Calculated properties

AgSn (space group P63/mmc) / revTPSS / calculated band gap 0.00 eV
Ni6PtGe4 (space group #156), [11-20]–[0001] shear strain: +4.5% / DFT-r2SCAN / mean distance to the nearest neighbour 2.365 Å / shortest distance from Ni to its first shell of neighbours 2.269 Å / longest distance from Ni to its first shell of neighbours 3.200 Å
TiNb3S4Se4 (space group P3m1) / r2SCAN+D3(BJ) (remark: doubtful) / magnetic moment 0.21 μB per atom
CH7F5N6O2S (space group P-1), at 1 GPa / mBEEF (remark: doubtful) / electron effective mass 8.94 electron masses
SnGeS3, free-standing 2D crystal, under an in-plane biaxial strain of +3% / BLYP / ionization energy 5.70 eV
Mg2Al (space group #15) / LDA (VWN) / density of states within about 0.2 eV of the Fermi level 0.435 states/eV per atom
Ni6SiC2F6 (space group #162) / SG4 (remark: doubtful: the gap is so narrow that the bands may be crossed or inverted) / calculated smallest direct gap 0.094 eV
CsNaI2O6 (space group #6) / DFT-r2SCAN / hole mass (harmonic mean over directions) 0.994 m_e / median energy of the optical transitions 8.004 eV
Cd5HgS5Te (space group #156), under an applied pressure of 8 GPa / DFT-r2SCAN / volume 24.2 Å³ per atom
epsilon-InSe, +1.2% axial strain in the [11-20] direction / rev-vdW-DF2 / volume 30.0 Å³ per atom
Ni7AlGe2 (space group #139), biaxially strained by +1.5% in the (001) plane, cell otherwise fixed / MACE-MPA-0 (machine-learned potential) / energy relative to the unstrained cell 5.417 meV/atom / mean in-plane stress, positive in tension 4.429 GPa
CdO (space group #225), +0.8% (001) biaxial strain / MGGAC / calculated smallest direct gap 1.480 eV; vs experimental value: CdO (Fm-3m): smallest direct gap 2.29 eV (polycrystal, optical, degenerate n-type, annealed at 1000 C, Burstein shifted, photocurrent spectroscopy)